Calculated properties

When CaCuSi (space group P63/mmc) is calculated with r²SCAN, the site moments (Cu) is 0.04 μB and the site moments (Si) is 0.04 μB.